amorphous In-Zn mixed oxide with a molar In-to-Zn ratio of 1:3, Zn atom (bonded to 3 O; to 4 O without the defect; 1.61 Å from the defect) at an O vacancy (charge 0; the missing O was bonded to 2 In and 1 Zn; nearest metals Zn at 1.6 Å, In at 1.9 Å, In at 2.3 Å, Zn at 2.7 Å and Zn at 3.1 Å) / r2SCAN meta-GGA (remark: such values missed their lab check; a learned potential made the glass; it may ionize in a larger cell) / quadrupole coupling C_Q of ⁶⁷Zn -21.6 MHz / field-gradient asymmetry η 0.25